DFT results

Q: What does DFT (PBEsol) give for the band of the Si-O stretch of OH bonded to Si (mixed with the motion of the slab's own bonds; bend of OH bonded to Si; 2 modes per cell) at the reacting site before the step O-SiMe3* + MgCp2 → O-Mg(C5H5)* + Si(C5H5)Me3 (earlier: SiMe3(NMe2) binds at O-H and loses NMe2 as HNMe2) on α-cristobalite SiO2(101) with 4.9 single silanols per nm² (1.6 nm² cell) (remark: not checked against measurements)?
A: The infrared intensity (per cell, field normal to the surface) is 2.8 km/mol.